Simulation summary

Q: What does GAM give for BaRaPdO3 in No. 15 (remark: doubtful: the cell and its end members may not have kept one structure)?
A: The formation energy referenced to the Immm phases of Ra2PdO3 and Ba2PdO3 is 5.412 meV per atom.

Task: estimate the DFT-PBEsol result for ReCu4In in F-43m.
Answer: lowest optical-branch frequency at the BZ center (negative for an imaginary mode) 73.02 cm^-1

Task: estimate the DFT-PBEsol result for TiMo2Cu in No. 216.
Answer: calculated energy band gap 0.00 eV

Task: estimate the PET-MAD-S 1.6 (machine-learned potential) result for In2GeTe in No. 122.
Answer: incompressibility 45 GPa

Q: What does TASK give for PTaO4 in No. 8 (remark: doubtful)?
A: The conduction-band effective mass is 0.74 m_0.

Q: What does DFT-HSE06 give for Ta3Cu in No. 123?
A: The formation enthalpy is 0.11 eV per atom.

Task: estimate the DFT-PBEsol result for Al3PAs2 in No. 44.
Answer: formation enthalpy -0.48 eV per atom

Q: What does PET-OMat-S (machine-learned potential) give for HfTiVN3 in No. 156 (+1.6% biaxial strain in the (0001) plane, other dimensions held)?
A: The E_strain is 8.108 meV per atom and the ⟨σ_∥⟩ (tension positive) is 7.790 GPa.

Task: estimate the DFT-PBEsol result for Ba2RuH6 in Fm-3m.
Answer: cell volume per atom 13.8 Å^3/atom

Task: estimate the DFT (LDA) result for IrRh2P3I5Cl in No. 8.
Answer: formation enthalpy -0.65 eV per atom

Q: What does DFT-r2SCAN give for PdPt5Ag2 in Immm?
A: The avg. distance from Pt to its 12 NNs is 2.804 Å.

Task: estimate the mTASK result for Rb4H3I in No. 221.
Answer: conduction-band effective mass 1.12 m_0

Q: What does DFT-r2SCAN give for Ba2TlVO6 in No. 87 (remark: doubtful)?
A: The ε_s is 90.3.

Task: estimate the DFT-r2SCAN result for In2Te in No. 12 (-4.5% biaxial strain in the (001) plane).
Answer: lowest optical-branch frequency at the BZ center (negative for an imaginary mode) 25.24 cm^-1

Task: estimate the DFT-r2SCAN result for Al4NPAs2 in No. 111 (-2% biaxial strain in the (001) plane).
Answer: E_strain 7.577 meV per atom and ⟨σ_∥⟩ (tension positive) -3.376 GPa

Q: What does PET-OMat-S (machine-learned potential) give for YHfB4 in No. 191?
A: The formation enthalpy is -0.81 eV per atom.

Task: estimate the rVV10 result for SnCd2Zn3Te6 in P3m1.
Answer: calculated direct gap E_g,dir 0.795 eV

Q: What does optB86b-vdW give for TiPd3Zn2 in P4/mmm (remark: doubtful: it includes the strain energy of another functional's geometry)?
A: The formation enthalpy is -0.57 eV per atom.

Task: estimate the PET-OMat-S (machine-learned potential) result for InAl4As4Sb in No. 160.
Answer: cell volume per atom 25.9 Å^3/atom

Task: estimate the PBEsol+D3 result for In2Ga2AsP2Sb in No. 3 (at 1 GPa).
Answer: cell volume per atom 24.9 Å^3/atom

Task: estimate the SevenNet-0 (machine-learned potential) result for InGa2AlAs4 in No. 25 (+2.4% biaxial strain in the (100) plane).
Answer: E_strain 8.706 meV per atom and ⟨σ_∥⟩ (tension positive) 2.277 GPa

Q: What does DFT-r2SCAN give for Sr2BiNbO6 in C2/m?
A: The cell volume per atom is 14.8 Å^3/atom.

Task: estimate the DFT-HSE06 result for HfNb5 in No. 65.
Answer: N(E) within ~0.2 eV of E_F 1.206 states/eV per atom, Voigt–Reuss–Hill shear modulus 27.59 GPa, Hill-averaged Young's modulus 78.25 GPa, Hill-averaged Poisson ratio 0.418, aggregate compressional wave velocity V_P 4.516 km/s and polycrystalline shear wave velocity 1.697 km/s

Task: estimate the DFT-PBEsol result for delafossite YCuO2 in R-3m (+2.4% biaxial strain in the (0001) plane).
Answer: perpendicular strain ε_⊥ along the (0001) normal -1.555 %

Q: What does DFT (LDA) give for Rb2CaCd2O4 in No. 12 (remark: doubtful)?
A: The harmonic average of the effective mass of holes over crystal directions is 1.492 m_0.

Task: estimate the DFT-r2SCAN result for HfTaPdSb3 in No. 24.
Answer: avg. distance from Hf to its 9 NNs 2.947 Å

Q: What does rVV10 give for HfZrS2Se2 in No. 8 (+3% uniaxial strain along [010], other dimensions held)?
A: The lowest optical-branch frequency at the BZ center (negative for an imaginary mode) is 55.73 cm^-1.

Task: estimate the DFT-r2SCAN result for Y6C3Se2S in No. 12 (+1% biaxial strain in the (001) plane).
Answer: unit-cell parameter a 6.569 Å, cell length b 11.38 Å, c-axis lattice parameter 6.821 Å, theoretical density 5.225 g/cm³, average nearest-neighbor distance 2.633 Å and shortest center-to-vertex distance in the Se coordination polyhedron 2.908 Å

Q: What does DFT-HSE06 give for AgPtCu in No. 129?
A: The c33 is 152.0 GPa, the c44 is 78.04 GPa, the Hill-averaged Poisson ratio is 0.383, the aggregate compressional wave velocity V_P is 3.777 km/s, the polycrystalline shear wave velocity is 1.645 km/s and the Θ_D (elastic) is 225.3 K.

Task: estimate the DFT-PBEsol result for Y2FeZnC in No. 123.
Answer: incompressibility 115 GPa

Task: estimate the optB86b-vdW result for SbAlSe3 in No. 160.
Answer: incompressibility 37 GPa

Q: What does PBEsol+SOC give for Fe7Ga in Fm-3m?
A: The magnetic moment is 2.12 μB per atom.